First-principles data

| Formula | Case | Theory | Remark | Result |
|---|---|---|---|---|
| an O vacancy with added N near the interface of amorphous HfO2 on amorphous InGa3Zn2O8 | 2.5 Å into the amorphous InGa3Zn2O8 from interface 1 | TASK | one site in one model; includes a wider rearrangement of the stack; its depth differs with its charge; the same calculation in HSE06 missed its lab check | (+4/+1) charge transition level above the VBM of amorphous InGa3Zn2O8 1.40 eV; (+4/0) charge transition level above the VBM of amorphous InGa3Zn2O8 1.34 eV |
| O-vacancy defect near the interface of an amorphous Al2O3 film on amorphous InGa3Zn2O8 | 2.6 Å deep in a-InGa3Zn2O8, measured from interface 1 | HISS | one site in one model; the glass itself may hold the carrier; includes a wider rearrangement of the stack; a lower structure may be missing; the same calculation in HSE06 missed its lab check | (+2/0) charge transition level above the VBM of amorphous InGa3Zn2O8 3.20 eV |